Simulation summary

Compound	Symmetry	Method	Result
rhombohedral ZrSrP₂	R3̄m	hybrid DFT (HSE06)	net moment 0.0 μB per atom
monoclinic ZnCa₅O₆	C2/m	r2SCANh	net moment 0.0 μB per atom
rhombohedral Rb₂GeTeO₆	R3	PBEsol, with the gap widened to HSE06's	electronic permittivity with the gap widened to HSE06's 3.0; static permittivity with the gap widened to HSE06's 8.0
rhombohedral MoSc₃O₆	R3̄	r2SCAN+U	largest atomic moment 1.74 μB; magnetisation 0.00 T; lead of parallel spins over the best other order -2 meV per magnetic atom
orthorhombic AlTi₂Si₃	Amm2	DFT (PBEsol)	net moment 0.0 μB per atom
tetragonal Ir₃Ru	I4/mmm	r2SCAN, from the Fermi surface	mean plasma frequency 9.85 eV
Ag2CdSiSe3S	Cm	hybrid DFT (HSE06)	calculated least direct gap 1.59 eV
triclinic In₃CdAsTe₄	P1	DD-r2SCANH with spin-orbit coupling	excess of the least direct gap over the band gap by DD-r2SCANH 0.00 eV
BaCu2SnSe4	Ama2	Boltzmann equation in r2SCAN+rVV10	share of the lattice thermal conductivity that is tunnelling between modes at 300 K by the Boltzmann equation in r2SCAN 11.71 %; ratio of the best direction's lattice thermal conductivity to the worst's at 300 K by the Boltzmann equation in r2SCAN 1.44; lattice thermal conductivity in its worst direction at 300 K by the Boltzmann equation in r2SCAN 1.08 W/(m K); mean width of the phonons, as a share of their frequency, at 300 K by the Boltzmann equation in r2SCAN 4.62 %; mean lattice thermal conductivity at 300 K by the Boltzmann equation in r2SCAN 1.33 W/(m K)
NaYAs4O12	C2/c	r2SCAN+rVV10	volume 13 Å³ per atom
tetragonal Bi₄Nd₅Te	I4/m	phonons alone in r2SCAN, at 300 K	mean free path of electrons at 300 K 13.3 nm
monoclinic Mg₅CuO₆	C2/m	r2SCAN+U	bulk modulus 167 GPa